Simulation summary

Task: estimate the RPBE result for diffusion of the pair of substitutional Cl and a vacancy on Ir sites along the Σ3 (111)[1-10] symmetric tilt grain boundary in CsCl-type IrAl (remark: not checked against measurements; a lower path may exist).
Answer: [1-10] migration barrier 2.98 eV, [11-2] migration barrier 2.98 eV, excess migration barrier over bulk for the easiest direction -1.43 eV and migration barrier in the easiest direction minus the bulk's, plus the segregation energy -4.03 eV

Q: What does r2SCAN meta-GGA give for Ir hopping between interstitial positions in ZrN (zirconium nitride) (Fm-3m) (remark: not checked against measurements)?
A: The migration energy for three-dimensional diffusion is 1.20 eV, the dissolution energy of Ir at the rate-limiting saddle point (reference: bulk iridium) is 9.60 eV, the E_int − E_min, with E_int for the true interstitial and E_min for the lowest-energy form, on a host site is 0.83 eV and the interstitial migration energy Em along a path that never takes a substitutional site is 0.37 eV.

Task: estimate the RPBE on r2SCAN geometries result for Bi diffusion via vacancies in Ru2Al3 (I4/mmm) (on the Al sublattice, in a pair with one Al vacancy) (remark: not checked against measurements; an upper bound; activation energies built on it missed their lab check).
Answer: migration barrier within the (001) plane 1.69 eV, upper bound on the 3D migration barrier 3.68 eV and peak energy of the highest impurity–vacancy exchange step, measured from the most strongly bound impurity–vacancy pair 0.87 eV

Task: estimate the PBEsol on r2SCAN geometries result for Sb hopping between interstitial positions in Mo2C (dimolybdenum carbide) (Pbcn) (lattice constants a < c < b) (remark: not checked against measurements).
Answer: migration barrier Em (∥ [001]) 0.86 eV, migration energy for three-dimensional diffusion 2.31 eV and dissolution energy of Sb at the rate-limiting saddle point (reference: bulk antimony) 8.23 eV

Q: What does PBEsol on r2SCAN geometries give for Sc diffusion via vacancies in Ti2AlN (P63/mmc) (on the Al sublattice, in a pair with one Al vacancy) (remark: not checked against measurements; an upper bound; activation energies built on it missed their lab check)?
A: The migration barrier within the (001) plane is 0.77 eV and the peak energy of the highest impurity–vacancy exchange step, measured from the most strongly bound impurity–vacancy pair is 0.37 eV.

Task: estimate the optB86b-vdW on r2SCAN geometries result for Cr hopping between interstitial positions in Ta4N5 (I4/m) (remark: not checked against measurements; a lower path may be missing).
Answer: migration barrier Em (∥ [001]) 4.76 eV, upper bound on the 3D migration barrier 5.34 eV and dissolution energy of Cr at the rate-limiting saddle point (reference: bulk chromium) 6.10 eV

Task: estimate the r2SCAN meta-GGA result for diffusion of the interstitial Cl along the Σ7 (21-30) twin boundary in WC-type TaN (remark: not checked against measurements).
Answer: [0001] migration barrier 3.00 eV

Task: estimate the RPBE on r2SCAN geometries result for Zn diffusion via vacancies in HfC (hafnium carbide) (Fm-3m) (on the Hf sublattice, in a pair with one Hf vacancy) (remark: not checked against measurements; activation energies built on it missed their lab check).
Answer: migration energy for three-dimensional diffusion 5.29 eV and peak energy of the highest impurity–vacancy exchange step, measured from the most strongly bound impurity–vacancy pair 2.54 eV

Task: estimate the RPBE result for N interstitial transport along the (131) twin in C54-structured TiSi2 (lattice parameters labelled so that a < b < c) (remark: not checked against measurements).
Answer: [10-1] migration barrier 1.56 eV, migration barrier in the plane, perpendicular to [10-1] 1.83 eV, excess migration barrier over bulk for the easiest direction 0.74 eV and migration barrier in the easiest direction minus the bulk's, plus the segregation energy -0.23 eV

Q: What does r2SCAN meta-GGA give for migration of the Zn_Ta–V_Ta pair in alpha-tantalum (path: the lowest for long-range travel)?
A: The activation energy for migration is 0.94 eV.

Q: What does PBEsol on r2SCAN geometries give for Cd migration by the vacancy mechanism in Ir (Fm-3m) (on Ir's site, paired with a vacancy of Ir) (remark: not checked against measurements)?
A: The migration energy for three-dimensional diffusion is 2.71 eV, the peak energy of the highest impurity–vacancy exchange step, measured from the most strongly bound impurity–vacancy pair is 0.89 eV and the solute–vacancy binding enthalpy at 0 K (positive when the pair is bound) is 0.26 eV.

Task: estimate the optB86b-vdW on r2SCAN geometries result for Ni diffusion via vacancies in ZrC (zirconium carbide) (Fm-3m) (on the C sublattice, in a pair with one C vacancy) (remark: not checked against measurements; activation energies built on it missed their lab check).
Answer: migration energy for three-dimensional diffusion 2.74 eV and peak energy of the highest impurity–vacancy exchange step, measured from the most strongly bound impurity–vacancy pair 1.17 eV

Q: What does HSE06 hybrid DFT give for Al hopping between interstitial positions in zinc-blende boron nitride (path: the lowest for long-range travel, charge +3) (remark: not checked against measurements)?
A: The activation energy for migration is 2.76 eV, the migration volume (positive if pressure raises the barrier) is 1.5 Å3, the ∂Em/∂ε_biax in the (001) plane, tensile strain positive is -58 meV/%, the min. dE_m/dε over orientations (uniaxial stress ∥ [110], tensile ε > 0) is -151 meV/% and the maximum strain derivative of the migration barrier over orientations, uniaxial stress along [110] (tensile strain positive) is 92 meV/%.

Q: What does RPBE give for diffusion of the pair of substitutional B and a vacancy on Si sites along the Σ5 (310)[001] symmetric tilt grain boundary in fluorite NiSi2 (remark: not checked against measurements; a path might leave an antisite behind; a lower path may exist)?
A: The [1-30] migration barrier is 1.53 eV.

Q: What does RPBE on r2SCAN geometries give for Pd diffusion via vacancies in ZrSi2 (zirconium disilicide) (Cmcm) (replacing Si, paired with a vacancy on the Si sublattice, axis lengths c < a < b) (remark: not checked against measurements; activation energies built on it missed their lab check)?
A: The migration barrier within the (010) plane is 1.26 eV, the upper bound on the 3D migration barrier is 2.19 eV and the peak energy of the highest impurity–vacancy exchange step, measured from the most strongly bound impurity–vacancy pair is 1.26 eV.

Task: estimate the PBEsol on r2SCAN geometries result for Be diffusion via vacancies in V2N (divanadium nitride) (P-31m) (substituting for V, as a complex with a vacant V site) (remark: not checked against measurements; a structure wasn't relaxed in its final electronic state; activation energies built on it missed their lab check).
Answer: migration barrier Em (∥ [001]) 2.58 eV, upper bound on the 3D migration barrier 2.70 eV and peak energy of the highest impurity–vacancy exchange step, measured from the most strongly bound impurity–vacancy pair 1.15 eV

Task: estimate the RPBE result for diffusion of the pair of substitutional Cu and a vacancy on N sites along the Σ13 (510)[001] symmetric tilt grain boundary in rock-salt TiN (remark: not checked against measurements; a path might leave an antisite behind).
Answer: [1-50] migration barrier 5.17 eV, excess migration barrier over bulk for the easiest direction -0.02 eV and migration barrier in the easiest direction minus the bulk's, plus the segregation energy -3.72 eV

Task: estimate the r2SCAN meta-GGA result for Cd diffusion via vacancies in MoP (molybdenum phosphide) (P-6m2) (on the P sublattice, in a pair with one P vacancy) (remark: not checked against measurements; activation energies built on it missed their lab check).
Answer: migration barrier within the (001) plane 1.85 eV, upper bound on the 3D migration barrier 4.32 eV and peak energy of the highest impurity–vacancy exchange step, measured from the most strongly bound impurity–vacancy pair 1.71 eV

Q: What does r2SCAN meta-GGA give for Mn diffusion via vacancies in NbSi2 (niobium disilicide) (P6222) (on the Nb sublattice, in a pair with one Nb vacancy) (remark: not checked against measurements; an upper bound; a lower path may be missing; activation energies built on it missed their lab check)?
A: The migration energy for three-dimensional diffusion is 4.71 eV and the peak energy of the highest impurity–vacancy exchange step, measured from the most strongly bound impurity–vacancy pair is 4.28 eV.

Q: What does r2SCAN meta-GGA give for migration of the Hf_Y–V_Y pair in cubic yttrium oxide (Ia-3) (path: the lowest for long-range travel, charge -2) (remark: not checked against measurements)?
A: The activation energy for migration is 3.51 eV.

Task: estimate the rev-vdW-DF2 result for diffusion of the Cu vacancy in bulk θ-CuAl2 (remark: the same calculation in r2SCAN missed its lab check).
Answer: diffusion barrier 0.69 eV

Q: What does r2SCAN meta-GGA give for Ta diffusion via vacancies in MoN (molybdenum mononitride) (Pnma) (on the Mo site, paired with a V_Mo, axes b < c < a) (remark: not checked against measurements; the perfect host can distort, which makes this less sure; a lower path may be missing; activation energies built on it missed their lab check)?
A: The migration barrier Em (∥ [100]) is 2.99 eV, the upper bound on the 3D migration barrier is 3.00 eV and the peak energy of the highest impurity–vacancy exchange step, measured from the most strongly bound impurity–vacancy pair is 2.68 eV.

Q: What does RPBE on r2SCAN geometries give for Rh hopping between interstitial positions in W (tungsten) (Pm-3n) (remark: not checked against measurements; activation energies built on it missed their lab check)?
A: The migration energy for three-dimensional diffusion is 0.44 eV.

Q: What does r2SCAN meta-GGA give for Ge migration by the interstitial mechanism in NbC (Fm-3m) (remark: not checked against measurements)?
A: The migration energy for three-dimensional diffusion is 3.38 eV, the dissolution energy of Ge at the rate-limiting saddle point (reference: bulk germanium) is 11.21 eV, the E_int − E_min, with E_int for the true interstitial and E_min for the lowest-energy form, on a host site is 0.98 eV and the interstitial migration energy Em along a path that never takes a substitutional site is 2.40 eV.